Calculated properties

According to r²SCAN, Sn on Hf's site next to Ta on Hf's site in monoclinic HfO2 (P21/c) (net spin 1 μB at charge -2 and 2 μB at charge -3) (remark: the pair isn't bound at some charges; one charge would lose its carrier to a band; this method missed its lab check) has an E(2-/3-) - E_VBM of 4.72 eV and an E_CBM - E(2-/3-) of -0.14 eV.

According to r²SCAN, the C_N–Zn_Al pair in aluminum nitride (most stable configuration of each charge state) (remark: the spin is unsure; not checked against measurements) has an E(0/-) - E_VBM of 1.08 eV, a pressure coefficient of ε(0/-1) − EV of 5 meV/GPa and a pressure coefficient of the (0/-1) transition level relative to the conduction band, as depth below the CBM of 37 meV/GPa.